Simulation summary

r2SCAN meta-GGA gives Cd4HgO5 [C2/m] a formation enthalpy of -1.06 eV per atom. DFT (PBEsol) predicts that Ti3TaMn4 [Fmmm] has a formation enthalpy of -0.30 eV per atom. DFT-LDA gives LiAuSe [Cmcm] (remark: doubtful: it relaxed to a cell whose proportions differ from the given one's by over 8%) a formation enthalpy of -0.55 eV per atom. DFT (PBEsol) gives Mn6Fe3Co2Ni [Cc] a formation enthalpy of -0.03 eV per atom. WC predicts that KScBi2O6 [R3] has a formation enthalpy of -1.79 eV per atom. RPA@r2SCAN gives IrPt [R-3m] (remark: doubtful: it includes the strain energy of another functional's geometry) a formation enthalpy of 0.07 eV per atom. HSE06 hybrid DFT gives Ni3InSn3 [Cm] (remark: doubtful: it includes the strain energy of another functional's geometry) a formation enthalpy of -0.24 eV per atom. PET-OMat-S (machine-learned potential) gives Sn3Sc6Te11Se [Cm] (remark: doubtful: it includes the strain energy of another functional's geometry) a formation enthalpy of -0.94 eV per atom. DFT (PBEsol) gives PdAg2F5 [C2/m] a formation enthalpy of -1.10 eV per atom. HSE06 hybrid DFT predicts that InAl3N2P2 [Cmm2] (remark: doubtful: it includes the strain energy of another functional's geometry) has a formation enthalpy of -0.60 eV per atom. DFT-LDA predicts that Au8Ag3 [C2/m] (remark: doubtful: it includes the strain energy of another functional's geometry) has a formation enthalpy of -0.02 eV per atom. SOGGA predicts that Cu3BiTe4 [P-43m] has a formation enthalpy of 0.02 eV per atom. HSE06 hybrid DFT gives Sc2ZrPd [P4/mmm] a formation enthalpy of -0.50 eV per atom. RPA@r2SCAN predicts that Mg2ZrTiN4 [P2/m] has a formation enthalpy of -1.45 eV per atom. revTPSS predicts that C4H6Cl10Sn4 [P-1] (remark: doubtful: it includes the strain energy of another functional's geometry) has a formation enthalpy of -0.49 eV per atom. PET-OMat-S (machine-learned potential) gives TiOsPb [Cmcm] a formation enthalpy of 0.33 eV per atom. SevenNet-l3i5 (machine-learned potential) gives tin ditelluride [Fd-3m] a formation enthalpy of -0.08 eV per atom. vdW-DF-cx gives TaMo2Se2Te4 [P3m1] a formation enthalpy of -0.42 eV per atom. GAM gives Y4GeBiSe2 [Imma] (Imma order with 62% unlike pairs) (remark: doubtful: it includes the strain energy of another functional's geometry) a formation enthalpy of -0.76 eV per atom. r2SCAN meta-GGA gives Sc3BiO7 [Cmcm] a formation enthalpy of -2.84 eV per atom. DFT-LDA gives NiCu5Sn2 [Pmm2] (remark: doubtful: it includes the strain energy of another functional's geometry) a formation enthalpy of -0.04 eV per atom. r2SCAN meta-GGA gives TaW2CN2 [P3m1] a formation enthalpy of -0.52 eV per atom. WC predicts that TiPtNiHg [I-4m2] has a formation enthalpy of -0.39 eV per atom. AM05 gives Nb2P [Pnma] (remark: doubtful: it includes the strain energy of another functional's geometry) a formation enthalpy of -0.90 eV per atom. DFT-LDA gives Sn3ZnS4 [Pm-3m] a formation enthalpy of -0.43 eV per atom. optB88-vdW predicts that BaZn2O3 [Immm] has a formation enthalpy of -2.08 eV per atom. MACE-MPA-0 (machine-learned potential) gives CaNi4Ga3 [R-3m] a formation enthalpy of -0.36 eV per atom. DFT (PBEsol) predicts that CaYPt2Ga [Imm2] has a formation enthalpy of -1.01 eV per atom. SevenNet-l3i5 (machine-learned potential) gives MgWMn2B4 [Pmmm] a formation enthalpy of -0.32 eV per atom. rev-vdW-DF2 gives In2Ga2SSe5 [P-3m1] a formation enthalpy of -0.46 eV per atom. PET-OMat-S (machine-learned potential) gives Ti5Pt4Au [P4/mmm] a formation enthalpy of -0.80 eV per atom. vdW-DF2 gives NbAu3 [Pmmn] a formation enthalpy of -0.02 eV per atom.